Simulation summary

Q: What does r2SCAN+rVV10 give for Sc(NH$_{3}$)Br$_{3}$ in P$\bar{1}$?
A: The shear modulus is 6.0 GPa, the Young modulus is 15.8 GPa, the Poisson's ratio (μ) is 0.32, the density is 3.28 g/cm3, the bulk modulus is 13.6 GPa and the A^U is 3.4.

Q: What does DFT-r2SCAN give for La2Pd6Al in P-3m1?
A: The shear modulus is 39.2 GPa, the Young modulus is 106 GPa, the Poisson's ratio (μ) is 0.35, the density is 9.16 g/cm3, the bulk modulus is 115 GPa and the A^U is 0.56.

Q: What does DFT-r2SCAN give for MnCo$_{3}$ in I4/mmm?
A: The shear modulus is 104 GPa, the Young modulus is 262 GPa, the Poisson's ratio (μ) is 0.26, the density is 8.36 g/cm3, the bulk modulus is 185 GPa and the A^U is 0.74.

Task: estimate the DFT-r2SCAN result for Ta2Nb5Mo4 in C2/m.
Answer: shear modulus 59.0 GPa, Young modulus 162 GPa, Poisson's ratio (μ) 0.37, density 10.7 g/cm3, bulk modulus 212 GPa and A^U 1.5

Q: What does r2SCAN+U give for Fe$_{3}$(SO$_{4}$)$_{4}$·2H$_{2}$O in P2$_{1}$/c?
A: The shear modulus is 38.6 GPa, the Young modulus is 94.3 GPa, the Poisson's ratio (μ) is 0.22, the density is 3.14 g/cm3, the bulk modulus is 54.2 GPa and the A^U is 0.27.

Task: estimate the DFT-r2SCAN result for Sr$_{2}$Ru$_{7}$B$_{8}$ in P4$_{2}$/m.
Answer: shear modulus 112 GPa, Young modulus 283 GPa, Poisson's ratio (μ) 0.27, density 7.64 g/cm3, bulk modulus 205 GPa and A^U 0.03

Q: What does DFT-r2SCAN give for Zn2GeF8 in C2/m?
A: The shear modulus is 28.8 GPa, the Young modulus is 77.2 GPa, the Poisson's ratio (μ) is 0.34, the density is 4.72 g/cm3, the bulk modulus is 79.4 GPa and the A^U is 2.4.

Task: estimate the DFT-r2SCAN result for CsCl-type HoHg.
Answer: shear modulus 30.6 GPa, Young modulus 81.1 GPa, Poisson's ratio (μ) 0.32, density 12.3 g/cm3, bulk modulus 77.2 GPa and A^U 0.64

Q: What does r2SCAN+rVV10 give for PdCs2I2Br4 in I4/mmm?
A: The shear modulus is 8.3 GPa, the Young modulus is 21.5 GPa, the Poisson's ratio (μ) is 0.30, the density is 4.99 g/cm3, the bulk modulus is 18.2 GPa and the A^U is 4.1.

Q: What does r2SCAN+rVV10 give for Y$_{2}$CBr$_{2}$ in R$\bar{3}$m?
A: The shear modulus is 24.6 GPa, the Young modulus is 61.3 GPa, the Poisson's ratio (μ) is 0.25, the density is 4.92 g/cm3, the bulk modulus is 33.8 GPa and the A^U is 4.1.

Task: estimate the DFT-r2SCAN result for Sc$_{3}$Mn$_{2}$Co$_{7}$ in R$\bar{3}$m.
Answer: shear modulus 39.8 GPa, Young modulus 109 GPa, Poisson's ratio (μ) 0.37, density 6.58 g/cm3, bulk modulus 136 GPa and A^U 1.7

Q: What does DFT-r2SCAN give for ScNbAl4 in F-43m?
A: The shear modulus is 103 GPa, the Young modulus is 242 GPa, the Poisson's ratio (μ) is 0.17, the density is 4.07 g/cm3, the bulk modulus is 122 GPa and the A^U is 0.01.

Task: estimate the DFT-r2SCAN result for MoCo$_{2}$Ni in I4/mmm.
Answer: shear modulus 84.3 GPa, Young modulus 224 GPa, Poisson's ratio (μ) 0.33, density 9.40 g/cm3, bulk modulus 222 GPa and A^U 4.3

Q: What does r2SCAN+U give for BaMn(CO$_{3}$)F$_{2}$ in P6$_{3}$/m?
A: The shear modulus is 32.9 GPa, the Young modulus is 84.8 GPa, the Poisson's ratio (μ) is 0.29, the density is 4.67 g/cm3, the bulk modulus is 63.7 GPa and the A^U is 0.19.

Q: What does r2SCAN+rVV10 give for FeTa$_{2}$Se$_{5}$ in Cmcm?
A: The shear modulus is 20.7 GPa, the Young modulus is 52.2 GPa, the Poisson's ratio (μ) is 0.26, the density is 7.59 g/cm3, the bulk modulus is 31.3 GPa and the A^U is 4.9.

Q: What does r2SCAN+rVV10 give for DyBi in Fm-3m?
A: The shear modulus is 38.8 GPa, the Young modulus is 96.3 GPa, the Poisson's ratio (μ) is 0.24, the density is 10 g/cm3, the bulk modulus is 62.3 GPa and the A^U is 1.3.

Task: estimate the DFT-r2SCAN result for LiGe in I4$_{1}$/a.
Answer: shear modulus 27.8 GPa, Young modulus 69.0 GPa, Poisson's ratio (μ) 0.24, density 3.87 g/cm3, bulk modulus 44.7 GPa and A^U 0.41
Experiment gives it a density of 3.75 g/cm³.

Q: What does DFT-r2SCAN give for TiRh2Cu in P4/mmm?
A: The shear modulus is 88.8 GPa, the Young modulus is 235 GPa, the Poisson's ratio (μ) is 0.32, the density is 9.80 g/cm3, the bulk modulus is 220 GPa and the A^U is 0.75.

Task: estimate the DFT-r2SCAN result for ZrAl$_{4}$C$_{4}$ in P$\bar{3}$m1.
Answer: shear modulus 130 GPa, Young modulus 317 GPa, Poisson's ratio (μ) 0.21, density 3.86 g/cm3, bulk modulus 185 GPa and A^U 0.10

Task: estimate the DFT-r2SCAN result for MnPd$_{8}$Al$_{2}$ in C2/m.
Answer: shear modulus 48.5 GPa, Young modulus 133 GPa, Poisson's ratio (μ) 0.37, density 9.88 g/cm3, bulk modulus 165 GPa and A^U 1.7

Task: estimate the DFT-r2SCAN result for Y$_{2}$IrSn$_{2}$ in C2/m.
Answer: shear modulus 44.7 GPa, Young modulus 115 GPa, Poisson's ratio (μ) 0.29, density 8.37 g/cm3, bulk modulus 90.2 GPa and A^U 0.23

Q: What does DFT-r2SCAN give for Y4AuC2S in P-6m2?
A: The shear modulus is 53.9 GPa, the Young modulus is 138 GPa, the Poisson's ratio (μ) is 0.28, the density is 6.37 g/cm3, the bulk modulus is 102 GPa and the A^U is 0.08.

Q: What does DFT-r2SCAN give for Y$_{5}$Au$_{2}$Bi in I4/mcm?
A: The shear modulus is 25.6 GPa, the Young modulus is 68.0 GPa, the Poisson's ratio (μ) is 0.33, the density is 8.00 g/cm3, the bulk modulus is 65.1 GPa and the A^U is 0.77.

Task: estimate the DFT-r2SCAN result for YSc in Pmma.
Answer: shear modulus 30.0 GPa, Young modulus 74.3 GPa, Poisson's ratio (μ) 0.24, density 3.80 g/cm3, bulk modulus 47.4 GPa and A^U 0.06

Task: estimate the r2SCAN+rVV10 result for CsRbTe$_{5}$ in Cm.
Answer: shear modulus 8.8 GPa, Young modulus 22.6 GPa, Poisson's ratio (μ) 0.28, density 5.03 g/cm3, bulk modulus 16.9 GPa and A^U 1.8

Q: What does DFT-r2SCAN give for beta-ZrNiH in Cmcm?
A: The shear modulus is 39.6 GPa, the Young modulus is 109 GPa, the Poisson's ratio (μ) is 0.38, the density is 7.30 g/cm3, the bulk modulus is 144 GPa and the A^U is 3.5.

Task: estimate the DFT-r2SCAN result for Ti2MnIr2ZnAl2 in P-4m2.
Answer: shear modulus 108 GPa, Young modulus 275 GPa, Poisson's ratio (μ) 0.27, density 9.83 g/cm3, bulk modulus 203 GPa and A^U 0.40

Q: What does DFT-r2SCAN give for La$_{3}$SbO$_{7}$ in Cmcm?
A: The shear modulus is 68.9 GPa, the Young modulus is 175 GPa, the Poisson's ratio (μ) is 0.27, the density is 6.53 g/cm3, the bulk modulus is 124 GPa and the A^U is 0.31.

Q: What does DFT-r2SCAN give for Au$_{2}$TiAl in Fm$\bar{3}$m?
A: The shear modulus is 25.7 GPa, the Young modulus is 73.1 GPa, the Poisson's ratio (μ) is 0.42, the density is 11.8 g/cm3, the bulk modulus is 156 GPa and the A^U is 13.

Task: estimate the DFT-r2SCAN result for Ca$_{2}$Cu$_{3}$ in Immm.
Answer: shear modulus 22.6 GPa, Young modulus 59.7 GPa, Poisson's ratio (μ) 0.32, density 4.54 g/cm3, bulk modulus 53.6 GPa and A^U 0.90

Q: What does DFT-r2SCAN give for BaZn$_{2}$AlSi in Imm2?
A: The shear modulus is 43.3 GPa, the Young modulus is 104 GPa, the Poisson's ratio (μ) is 0.21, the density is 5.05 g/cm3, the bulk modulus is 59.1 GPa and the A^U is 0.46.

Task: estimate the DFT-r2SCAN result for Ag$_{2}$BeGeS$_{4}$ in I$\bar{4}$.
Answer: shear modulus 22.2 GPa, Young modulus 60.3 GPa, Poisson's ratio (μ) 0.36, density 4.47 g/cm3, bulk modulus 70.4 GPa and A^U 0.61